We ran RPBE ΔSCF on r²SCAN+rVV10 geometries on a surface Ru atom (bonded to H and 9 Ru, and to C of the adsorbate; 1.2 Å below the adsorbate-free surface's top heavy atom) beside reacted AlMe3 (split into C2H6Al (on O and Ru) and CH3 (on Ru)) on Ru(0001), with a quarter layer of O in hcp hollows (2×2) (coverage 0.99 per nm²) (remark: its lab check passed, but had no case like this; other products may be lower) and found that its core-level Ru 3d5/2 binding energy (from the Fermi level, calibrated to one measured line) is 279.67 eV and its core-level Ru 3d5/2 binding-energy shift (relative to the substrate's own line) is -0.33 eV.
We ran binary-encounter-Bethe (BEB) theory on Hartree-Fock orbitals with an ωB97M-V threshold on gaseous Ta(OEt)5 (name: pentaethoxotantalum) (remark: not checked against measurements; Hartree-Fock's electronic state may differ from DFT's) and found that its total electron-impact ionization cross section at 10 eV is 0.100 Å², its total electron-impact ionization cross section at 12 eV is 0.602 Å², its total electron-impact ionization cross section at 15 eV is 3.07 Å², its total electron-impact ionization cross section at 20 eV is 10.5 Å², its total electron-impact ionization cross section at 30 eV is 22.8 Å² and its total electron-impact ionization cross section at 50 eV is 34.0 Å².
We ran LAK on r²SCAN geometries on an In atom (bonded to 6 O; to 5 O without the defect; 3.40 Å from the defect) at an O vacancy holding two H (charge 0; as two H on metals; the missing O was bonded to 1 In, 1 Ga and 2 Zn; nearest metals Ga at 1.9 Å, Zn at 2.1 Å, Zn at 2.1 Å, In at 2.4 Å and Zn at 3.3 Å) in amorphous In-Ga-Zn oxide (In:Ga:Zn = 2:1:3) (remark: such values missed their lab check, which had only other elements; a learned potential made the glass) and found that its quadrupole coupling C_Q of ¹¹⁵In is 396 MHz.
We ran r²SCAN ΔSCF on r²SCAN+rVV10 geometries on a Si atom (in C2H6ClSi; bonded to 2 C and Cl, and to O of the surface) of reacted SiMe2Cl2 (split into C2H6ClSi (on O) and Cl (with no bond to the surface)) on am-Al2O3 with a surface OH concentration of 7.2 per nm² (coverage 0.90 × 10¹⁴ cm⁻²) (remark: its lab check passed, but had no case like this; one small patch, and a learned potential made the glass; the surface is metastable, as it has a lower form; other products may be lower) and found that its core-level Si 2p3/2 binding energy (from the vacuum level of the adsorbate-free surface, calibrated to one measured line) is 107.21 eV.
We ran ωB97M-V//ωB97X-D3(BJ) on the protonolysis channel of the gas-phase IrF6 + HN(CH3)2 reaction leading to Ir(N(CH3)2)F5 + HF (remark: this method missed its lab check on activation energies; strong spin-orbit coupling is left out) and found that its activation enthalpy at 298 K (from separated reactants, quartet path) is 2.2 kJ/mol.
When the reaction PH2* → PH* + H* on Mo/N-terminated β-Mo2N(001) is calculated with rev-vdW-DF2 (remark: the saddle is mainly another motion than the bond's breaking), the P-H distance in the transition state (breaking bond) is 1.45 Å, the magnitude of the transition state's imaginary frequency (rigid slab) is 58 cm-1, the net Bader charge on the adsorbate in the transition state is -0.44 e and the zero-point correction to the forward barrier is -0.04 eV.
We ran HSE06 on Pd_Si in zinc blende Si0.5Ge0.5 (atomically ordered alloy, global-minimum geometry for each charge state q) (remark: not checked against measurements) and found that its change in formation energy at a hydrostatic volume change of -1.5% (charge +1, Fermi level at the valence band top) is 11 meV, its change in formation energy at a hydrostatic volume change of +1.5% (charge +1, Fermi level at the valence band top) is -12 meV, its change in formation energy at +2% biaxial strain in the (001) plane in the most favourable orientation (charge +1, Fermi level at the valence band top) is 54 meV, its change in formation energy at -1% strain under uniaxial stress along [110] in the most favourable orientation (charge +1, Fermi level at the valence band top) is 43 meV and its change in formation energy at +1% strain under uniaxial stress along [110] in the most favourable orientation (charge +1, Fermi level at the valence band top) is -30 meV.
We ran rev-vdW-DF2 on SiH(NMe2)3 adsorbed on bare NiSi(010), in the setting Pnma, whose b is the shortest axis (molecularly adsorbed at 0.89 per nm²) (remark: may include a relaxation of the slab itself; the thin slab distorts; the surface is metastable, as it has a lower form; at best metastable, as a reacted form is lower in r2SCAN+rVV10) and found that its shortest bond from adsorbate Si to surface Ni is 2.31 Å.
When Ag diffusion along the Σ5 (210)[001] symmetric tilt grain boundary in fcc Cu is calculated with r²SCAN (remark: this method missed its lab check), the energy of the substitutional Ag above the most stable state of Ag there is 0.00 eV, the energy of the pair of substitutional Ag and a vacancy on Cu sites above the most stable state of Ag there is 0.11 eV and the energy of the Ag interstitial or interstitialcy above the most stable state of Ag there is 0.25 eV.
When the reaction of HF(aq) with the low-k SiOCH model cluster Si(CH3)(OH)2-OH that cleaves the Si–O bond (3 additional explicit H₂O, etchant at 1 mol L⁻¹, associative reaction path) is calculated with r²SCAN-D4/SMD//B3LYP-D4 (remark: this method missed its lab check), the Gibbs energy barrier at 25 °C (largest rise from the reactants or any minimum reached first) is 66.8 kJ/mol and the log10 of the Eyring rate per bond in s⁻¹ (25 °C, 1 mol/L of etchant) is 1.1.
We ran r²SCAN with HSE06 band edges + a hydrogenic model with r²SCAN's band mass on B on Ba's site in tetragonal BaTiO3 (P4mm) (remark: the perfect host is probably unstable at 0 K; the host's gap is unsure; this method missed its lab check) and found that its transition level above valence band (+1/0) is 3.31 eV and its transition level below conduction band (+1/0) is 0.00 eV.
We ran r²SCAN+rVV10//rev-vdW-DF2 on the reaction SiFCH3* → SiCH3* + F* on W(110) (remark: not checked against measurements) and found that its reaction energy (each species adsorbed separately) is -0.58 eV.
When the HF2⁻ pathway for Si–O cleavage of the SiO_xN_y model cluster Si(OSiH3)2(NH2)-OSiH3 in water (3 additional explicit H₂O, etchant at 1 mol L⁻¹, alternative pathway (associative) rather than the lowest found) is calculated with r²SCAN-D4/SMD//B3LYP-D4 (remark: this method missed its lab check), the Gibbs energy barrier at 25 °C (largest rise from the reactants or any minimum reached first) is 76.0 kJ/mol.
We ran r²SCAN on HSE06 geometries on interstitial F in InGaZnO4 (P2/m) (Ga and Zn ordered in rows, charge +2, spin 3/2, about Cs symmetry, nucleus: O with 1 Ga at 1.90 Å and 2 Zn at 2.03 Å, with the most spin) (remark: in a test radical the isotropic part was over 25% off the all-electron value) and found that its isotropic ¹⁷O hyperfine coupling a is -26.2 MHz and its axial ¹⁷O hyperfine coupling b (A∥ = a + 2b) is -28.7 MHz.
We ran HSE06 on a Si dangling bond with three C neighbors and an added H atom near the 4H-SiC(11-20)/SiO2 interface (0.8 Å deep in the 4H-SiC, measured from interface 1) (remark: one site in one model; this method missed its lab check) and found that its isotropic C-13 hyperfine coupling of the atom with the most spin (charge state +1) is 10.1 MHz.
When an In atom (bonded to 5 O; to 6 O without the defect; 2.48 Å from the defect) at an O vacancy holding two H (charge 0; as two H on metals; the missing O was bonded to 3 In and 1 Zn; nearest metals In at 2.0 Å, In at 2.5 Å, Zn at 2.5 Å, In at 2.7 Å and In at 2.8 Å) in amorphous In-Ga-Zn oxide (In:Ga:Zn = 5:1:3) is calculated with r²SCAN (remark: not checked against measurements; a learned potential made the glass; includes a lasting rearrangement of the glass; with the core hole its sign may differ), the initial-state In 1s binding-energy shift (relative to its element's mean in the defect-free film) is 0.43 eV and the initial-state In 1s binding-energy shift (relative to the same atom without the defect) is 0.40 eV.
We ran CCSD(T)//ωB97X-D3(BJ) on the gas-phase dissociation SiH2(SMe2) → SiH2 + Me2S (remark: not checked against measurements) and found that its bond dissociation energy at 0 K is 1.08 eV.
We ran scalar-relativistic PBE0 on an isolated pair of neutral He and Al atoms (lowest electronic state found, relative to the separate atoms) (remark: not checked against measurements) and found that its interaction energy (0.25 Å apart) is 429.8 eV, its interaction energy (0.3 Å apart) is 301.6 eV, its interaction energy (0.35 Å apart) is 224.4 eV, its interaction energy (0.4 Å apart) is 173.7 eV, its interaction energy (0.45 Å apart) is 136.5 eV and its interaction energy (0.5 Å apart) is 107.5 eV.
We ran optB88-vdW//rev-vdW-DF2 on C atom adsorbed on the Al-terminated Al3Ti(110) surface (remark: the same calculation in rev-vdW-DF2 missed its lab check) and found that its formation energy (against CH4(g) and H2(g)) is 2.05 eV.
When one CH4 molecule in a-SiOCN (11 at.% H, Si40O40N18C10H14 supercell) (at one cell's bottleneck, in a ring of 11 Si, 2 C, 2 N and 7 O atoms, centred 2.29 Å from the nearest atom of the undisturbed glass, closest contact H to H 1.88 Å, at the transition state) is calculated with r²SCAN+rVV10 (remark: the glass is a bond-switching model), the harmonic wavenumber of the guest with the glass held still (7th highest mode) is 1350 cm-1, the harmonic wavenumber of the guest with the glass held still (8th highest mode) is 1330 cm-1, the harmonic wavenumber of the guest with the glass held still (9th highest mode) is 1320 cm-1, the harmonic wavenumber of the guest with the glass held still (10th highest mode) is 530 cm-1, the harmonic wavenumber of the guest with the glass held still (11th highest mode) is 330 cm-1 and the harmonic wavenumber of the guest with the glass held still (12th highest mode) is 260 cm-1.
We ran r²SCAN+rVV10 on a single ZrS2 sheet on a polar monolayer Ga2Se3 substrate of the α-In2Se3 structure type (1×1 on 1×1 supercell, polar layer strained to match, polarization pointing away from ZrS2, which sits on the sixfold-coordinated side) (remark: not checked against measurements) and found that its interlayer binding energy is 17.44 meV/Å², its interlayer spacing between the facing atomic planes is 3.100 Å and its electron transfer from the polar layer to ZrS2 is 1.17 ×10¹² cm⁻².
We ran LDA on the polar Pca2₁ phase of HfO2 with 3.12 cat.% Sr and compensating vacancies on 1.56% of O sites ((111) growth plane, -3% biaxial strain, disorder represented by a single quasi-random Hf31SrO63 supercell) (remark: not checked against measurements) and found that its mean static permittivity (at fixed strain) is 20.4, its static permittivity normal to the film (at fixed strain) is 22.3, its mean optical permittivity is 5.14, its static permittivity along the long axis a (at fixed strain) is 17.9, its static permittivity along b (at fixed strain) is 21.0 and its static permittivity along the polar axis c (at fixed strain) is 22.3.
When a freestanding (011)-oriented HfO2 thin film 8 cation layers thick, cut from the ferroelectric orthorhombic Pca2_1 phase (polar axis [001], 3 added O (peroxo) per side per 37 Å² cell) is calculated with r²SCAN+rVV10 (remark: not checked against measurements), the mean bond length in cation layer 7 (counted from the polarization's positive face) is 2.119 Å and the mean bond length in cation layer 8 (counted from the polarization's positive face) is 2.146 Å.
When SiH3F* dissociation to SiH3* + F* over the hexagonal MoSi2(10-11) surface with Si termination is calculated with RPBE//rev-vdW-DF2 (remark: the reactant is unbound in this method, so this means little), the activation barrier from the adsorbed reactant is 0.98 eV.